Simulation summary

LiN2 (space group P63/mmc); r²SCAN; shear modulus μ 36 GPa; E-modulus 90 GPa
Si2Se (space group P2/c); r²SCAN+rVV10; shear modulus μ 25 GPa; E-modulus 63 GPa